Simulation summary

(110)-oriented RhSbV surface (F-43m, No. 216), d_slab = 6.4 Å | HSE | workfunction 4.46 eV
Ruddlesden–Popper Ca3Mn2O7 (Cmc21, No. 36), Al_Mn, dopant: Al, 12.5% | TASK (remark: not the ground state) | total magnetic moment per cell 20 Bohr magnetons | maximum site-projected spin moment 3.018 Bohr magnetons
(100)-oriented CeGaO3 surface (Pnma, No. 62), d_slab = 8.2 Å | GGA-PBEsol | specific surface energy 1.07 J/m2
S5Se5Ta2W3 (Cm, No. 8), Te_Se (site 1 of 5), on 1 of 15 sublattice sites | rVV10 | density of states N(E) averaged over approximately E_F ± 0.4 eV 0.285 states/eV per atom
CaZnW2O8 (I-4) | GGA-PBEsol (remark: doubtful: the cell and its end members may not have kept one structure) | CaWO4–ZnWO4 mixing energy (I41/a endmembers as reference) 29.50 meV atom⁻¹
Fe5Mn2Ni7 (P4/mmm, No. 123), Co_Ni (site 1 of 4), dopant: Co, 7.14% | GGA-PBEsol | lattice parameter along the a axis 2.451 Å | length of lattice vector c 24.77 Å | ⟨d_NN⟩ (dopant site, 12-fold coordination) 2.448 Å | ΔV/V (per-atom volumes) -0.530 %
S2TaTe2Zr (P3m1, No. 156), Nb_Ta, on 1 of 4 sublattice sites | optB88-vdW (remark: doubtful: it includes the strain energy of another functional's geometry) | substitutional energy -0.31 eV
Ba5LaO6 (C2/m, No. 12), neutral Vac_O (site 2 of 2), 36-atom supercell, referenced to the pure elements | r²SCAN | formation energy E_f 6.70 eV